tetragonal Ni2PdCo2(110) slab (space group I4mm), 7.1 Å film by DFT (r2SCAN) → density of states within about 0.2 eV of the Fermi level 0.873 states/eV per atom, spin polarisation near the Fermi level -72.52 %, largest spin moment on one atom 2.160 μB
lithium-intercalated graphite (LiC6), (10-10) face, 7.5 Å film by DFT (PBEsol) → density of states within about 0.2 eV of the Fermi level 0.303 states/eV per atom
bcc Fe (space group Im-3m), (111) surface, 7.2 Å film by DFT (LDA) → density of states within about 0.2 eV of the Fermi level 1.389 states/eV per atom, spin polarisation near the Fermi level 15.20 %, largest spin moment on one atom 2.589 μB
L10 PtCo(101) slab, 13.1 Å film by DFT (PBE) → density of states within about 0.2 eV of the Fermi level 1.193 states/eV per atom, spin polarisation near the Fermi level -67.88 %, largest spin moment on one atom 1.960 μB
pyrite-type palladium diarsenide(001) slab, 11.9 Å film by DFT (r2SCAN) (remark: doubtful) → density of states within about 0.2 eV of the Fermi level 0.176 states/eV per atom
trigonal Nb2CN(11-20) slab (space group P3m1), 4.9 Å film by DFT (PBEsol) → density of states within about 0.2 eV of the Fermi level 0.362 states/eV per atom
platinum(111) slab, 6.9 Å film by DFT (PBEsol) → density of states within about 0.2 eV of the Fermi level 2.212 states/eV per atom
W2Mo (space group Cmmm), (010) surface, 9.5 Å film by DFT (r2SCAN) (remark: doubtful) → density of states within about 0.2 eV of the Fermi level 0.955 states/eV per atom
orthorhombic Al4Cu (space group Immm) by rSCAN → density of states within about 0.2 eV of the Fermi level 0.379 states/eV per atom
trigonal ordered W0.5Mo0.5C(10-10) slab (space group P-3m1), 5.1 Å film by DFT (PBEsol) → density of states within about 0.2 eV of the Fermi level 0.677 states/eV per atom
orthorhombic MoW2Nb(010) slab (space group Cmm2), 9.0 Å film by revPBE → density of states within about 0.2 eV of the Fermi level 0.759 states/eV per atom
trigonal MoSiC2(11-20) slab (space group P3m1), 4.6 Å film by r2SCAN+rVV10 → density of states within about 0.2 eV of the Fermi level 0.441 states/eV per atom
orthorhombic PdPtSi2(100) slab (space group Pmn21), 5.3 Å film by DFT (PBE) → density of states within about 0.2 eV of the Fermi level 0.392 states/eV per atom
BaPb3 (space group R-3m), (0001) surface, 22.9 Å film by DFT (PBEsol) → density of states within about 0.2 eV of the Fermi level 0.509 states/eV per atom
VNbO4 (space group I-4m2), (100) surface, 7.7 Å film by DFT (PBEsol) → density of states within about 0.2 eV of the Fermi level 0.524 states/eV per atom, spin polarisation near the Fermi level 86.52 %, largest spin moment on one atom 1.733 μB
rhombohedral iron palladium (space group R-3m) by DFT (r2SCAN) → density of states within about 0.2 eV of the Fermi level 0.851 states/eV per atom, mean Fermi velocity 3.974 10⁵ m/s, spin polarisation near the Fermi level -68.37 %, largest spin moment on one atom 3.155 μB [experiment: FePd (P4/mmm): ordered moment 2.9 μB (for Fe, neutron diffraction)]
trigonal PtSeTe(11-20) slab (space group P3m1), 5.9 Å film by DFT (PBE) → density of states within about 0.2 eV of the Fermi level 0.331 states/eV per atom
orthorhombic Cu2Ti(001) slab (space group Cmcm), 4.4 Å film by DFT (r2SCAN) → density of states within about 0.2 eV of the Fermi level 0.635 states/eV per atom
orthorhombic ordered NbAs0.5P0.5 (space group Imm2) by revPBE+SOC (remark: doubtful) → density of states within about 0.2 eV of the Fermi level 0.170 states/eV per atom, mean Fermi velocity 3.080 10⁵ m/s
trigonal SnSTe (space group P3m1), atomically thin sheet, 3 layers by DFT (LDA) → density of states within about 0.2 eV of the Fermi level 0.333 states/eV per atom
cubic vanadium monoboride(110) slab (space group Fm-3m), 10.6 Å film by DFT (PBE) → density of states within about 0.2 eV of the Fermi level 0.700 states/eV per atom
beta-cobalt metal(111) slab, 22.0 Å film by LDA (VWN) → density of states within about 0.2 eV of the Fermi level 1.116 states/eV per atom, spin polarisation near the Fermi level -69.01 %, largest spin moment on one atom 1.702 μB
rutile vanadium(IV) oxide(100) slab, 11.5 Å film by vdW-DF-cx → density of states within about 0.2 eV of the Fermi level 0.461 states/eV per atom, spin polarisation near the Fermi level 92.60 %, largest spin moment on one atom 1.274 μB
trigonal YSc2N3(10-10) slab (space group P-3m1), 11.3 Å film by DFT (PBEsol) → density of states within about 0.2 eV of the Fermi level 0.299 states/eV per atom